Task: estimate the HSE06 hybrid DFT result for O8Sn3Ti (Immm, orthorhombic) (under biaxial strain of +2% in the (001) plane).
Answer: longest Ti bond length in the first coordination shell 2.045 Å and εzz (z normal to the (001) plane) -0.767 %

Task: estimate the r2SCAN meta-GGA result for Ir10TaTi (Pmmm, orthorhombic) (under biaxial strain of +1% in the (001) plane).
Answer: longest Ti bond length in the first coordination shell 2.766 Å and εzz (z normal to the (001) plane) -0.878 %

Task: estimate the r2SCAN meta-GGA result for Te4Ti3 (C2/m, monoclinic) (under 3 GPa).
Answer: longest Ti bond length in the first coordination shell 3.405 Å and volume change -4.372 %

Q: What does r2SCAN meta-GGA give for AlO3Ti (Pnma, orthorhombic) (under biaxial strain of +3% in the (001) plane)?
A: The longest Ti bond length in the first coordination shell is 2.269 Å and the εzz (z normal to the (001) plane) is -1.753 %.

Q: What does r2SCAN meta-GGA give for AlCuTi2 (Pmmm, orthorhombic) (under 16 GPa)?
A: The longest Ti bond length in the first coordination shell is 2.762 Å and the volume change is -9.706 %.

Q: What does r2SCAN meta-GGA give for CdO3Ti (Pnma, orthorhombic) (+0.8% uniaxial deformation along [001])?
A: The longest Ti bond length in the first coordination shell is 1.978 Å and the average lateral strain is -0.241 %.

Q: What does r2SCAN meta-GGA give for GeN2Ti4 (Cmcm, orthorhombic) (+1.5% uniaxial deformation along [100])?
A: The longest Ti bond length in the first coordination shell is 2.213 Å and the average lateral strain is -0.454 %.

Q: What does r2SCAN meta-GGA give for FeB-type BTi (under biaxial strain of +2.4% in the (010) plane)?
A: The longest Ti bond length in the first coordination shell is 2.630 Å and the εzz (z normal to the (010) plane) is -0.576 %.

Q: What does rVV10 give for MoNbSe8Ti2 (Cm, monoclinic) (under biaxial strain of +1.5% in the (100) plane)?
A: The longest Ti bond length in the first coordination shell is 2.656 Å and the εzz (z normal to the (100) plane) is -1.012 %.

Q: What does DFT (PBEsol) give for CrHfN4Ti2 (Cmmm, orthorhombic) (-1% uniaxial deformation along [010])?
A: The longest Ti bond length in the first coordination shell is 2.128 Å and the average lateral strain is 0.171 %.

Q: What does r2SCAN meta-GGA give for B19 TiPd (Pmma) (-3.6% uniaxial strain along [100])?
A: The longest Ti bond length in the first coordination shell is 2.979 Å and the average lateral strain is 1.390 %.

Q: What does r2SCAN meta-GGA give for TiMo4 (C2/m) (+2% biaxial strain in the (010) plane)?
A: The longest Ti bond length in the first coordination shell is 2.831 Å and the εzz (z normal to the (010) plane) is -1.899 %.

Task: estimate the r2SCAN meta-GGA result for Ti5Pb (Cmmm).
Answer: longest Ti bond length in the first coordination shell 3.095 Å

Q: What does DFT (PBEsol) give for Co6TaTi (Pmm2, orthorhombic)?
A: The longest Ti bond length in the first coordination shell is 2.624 Å.

Task: estimate the r2SCAN meta-GGA result for Ti2CrCN2 (Fmm2) (at 12 GPa).
Answer: longest Ti bond length in the first coordination shell 2.149 Å and volume change -3.911 %

Task: estimate the r2SCAN meta-GGA result for TaTiW4 (C2/m, monoclinic) (+0.8% uniaxial deformation along [010]).
Answer: longest Ti bond length in the first coordination shell 2.799 Å and average lateral strain -0.246 %

Q: What does HSE06 hybrid DFT give for Al2O5Ti (Pnnm, orthorhombic) (under biaxial strain of +1% in the (010) plane)?
A: The longest Ti bond length in the first coordination shell is 1.820 Å and the εzz (z normal to the (010) plane) is -0.793 %.

Task: estimate the r2SCAN meta-GGA result for C4TiW2Zr (C2/m, monoclinic) (under biaxial strain of +2.4% in the (001) plane).
Answer: longest Ti bond length in the first coordination shell 2.249 Å and εzz (z normal to the (001) plane) -1.710 %

Task: estimate the r2SCAN meta-GGA result for TiV2W (Immm, orthorhombic) (under biaxial strain of -1% in the (100) plane).
Answer: longest Ti bond length in the first coordination shell 3.127 Å and εzz (z normal to the (100) plane) 0.938 %

Task: estimate the r2SCAN meta-GGA result for TiNbMo14 (Cmmm) (+3% uniaxial strain along [001]).
Answer: longest Ti bond length in the first coordination shell 2.823 Å and average lateral strain -0.905 %

Q: What does r2SCAN meta-GGA give for CN2O3Ti12 (Cmm2, orthorhombic) (under 2.5 GPa)?
A: The longest Ti bond length in the first coordination shell is 2.102 Å and the volume change is -1.196 %.

Q: What does r2SCAN meta-GGA give for Mn2Ti7 (C2/m, monoclinic) (under biaxial strain of +1.6% in the (001) plane)?
A: The longest Ti bond length in the first coordination shell is 3.089 Å and the εzz (z normal to the (001) plane) is -1.198 %.

Q: What does r2SCAN meta-GGA give for HfSi4Ti2W (Pmm2, orthorhombic) (under 6 GPa)?
A: The longest Ti bond length in the first coordination shell is 3.021 Å and the volume change is -3.631 %.

Task: estimate the r2SCAN meta-GGA result for HfN3Ti2 (C2/m, monoclinic) (under biaxial strain of -0.5% in the (010) plane).
Answer: longest Ti bond length in the first coordination shell 2.260 Å and εzz (z normal to the (010) plane) 0.209 %

Q: What does r2SCAN meta-GGA give for N6TaTiZr4 (Amm2, orthorhombic) (under biaxial strain of +2% in the (100) plane)?
A: The longest Ti bond length in the first coordination shell is 2.255 Å and the εzz (z normal to the (100) plane) is -0.968 %.

Task: estimate the r2SCAN meta-GGA result for TiZrO4 (C2/m) (+3% uniaxial strain along [001]).
Answer: longest Ti bond length in the first coordination shell 2.214 Å and average lateral strain -0.990 %

Q: What does r2SCAN meta-GGA give for CoSiTi (Pnma, orthorhombic) (-2% uniaxial deformation along [100])?
A: The longest Ti bond length in the first coordination shell is 3.245 Å and the average lateral strain is 0.505 %.

Q: What does r2SCAN meta-GGA give for Al6TiW (C2/m, monoclinic) (-0.5% uniaxial deformation along [100])?
A: The longest Ti bond length in the first coordination shell is 2.833 Å and the average lateral strain is 0.088 %.

Q: What does r2SCAN meta-GGA give for Hf2ZrTiN4 (C2/m) (-1.5% biaxial strain in the (100) plane)?
A: The longest Ti bond length in the first coordination shell is 2.228 Å and the εzz (z normal to the (100) plane) is 1.201 %.

Task: estimate the r²SCAN+D3(BJ) result for ClOTi (Pmmn, orthorhombic) (-1.5% uniaxial deformation along [010]).
Answer: longest Ti bond length in the first coordination shell 2.085 Å

Q: What does r2SCAN meta-GGA give for IrO8Ti2W (Cmm2, orthorhombic) (under 5 GPa)?
A: The longest Ti bond length in the first coordination shell is 2.042 Å and the volume change is -1.883 %.

Q: What does r2SCAN meta-GGA give for CSe2Ti6 (C2/m, monoclinic) (under biaxial strain of -3.6% in the (001) plane)?
A: The longest Ti bond length in the first coordination shell is 2.701 Å and the εzz (z normal to the (001) plane) is 3.458 %.